crystal & space group & case & method & remark & result \\
\hline
wurtzite aluminum nitride & - & Zr$_\text{Al}$–Zn$_\text{Al}$ pair, q = +1, S = 1/2, approximate Cs symmetry & DD-PBE0 on HSE06 geometries & - & total spin population on the Al atoms 0.00 electrons; total spin population on the N atoms 0.95 electrons; total spin population on the Zn atoms 0.05 electrons; total spin population on the Zr atoms 0.00 electrons \\
α-alumina & - & Mg$_\text{Al}$–Ge$_\text{Al}$ pair, charge state -1, total spin 1/2, approximate point group C3 & r²SCAN on HSE06 geometries & this charge is never the stable one & total spin population on the Al atoms 0.02 electrons; total spin population on the Ge atoms 0.40 electrons; total spin population on the Mg atoms 0.00 electrons; total spin population on the O atoms 0.58 electrons \\
A-type lanthanum oxide & - & Ge$_\text{La}$–Al$_\text{La}$ pair, charge state 0, total spin 1/2, approximate point group C1 & r²SCAN on HSE06 geometries & this charge is never the stable one & total spin population on the Al atoms 0.01 electrons; total spin population on the Ge atoms 0.49 electrons; total spin population on the La atoms 0.04 electrons; total spin population on the O atoms 0.47 electrons \\
carbon & No. 227 & B$_\text{C}$–Al$_\text{C}$ pair, q = +1, S = 1/2, approximate Cs symmetry & DD-PBE0 on HSE06 geometries & probably depends on the cell's size & total spin population on the Al atoms 0.05 electrons; total spin population on the B atoms 0.00 electrons; total spin population on the C atoms 0.95 electrons \\
4H-silicon carbide & - & Si$_\text{C}$–Al$_\text{Si}$ pair, 4H, charge state 0, spin 1/2, kk configuration on C and Si sites, near-C3v point group & r²SCAN on HSE06 geometries & - & total spin population on the Al atoms 0.12 electrons; total spin population on the C atoms 0.36 electrons; total spin population on the Si atoms 0.53 electrons \\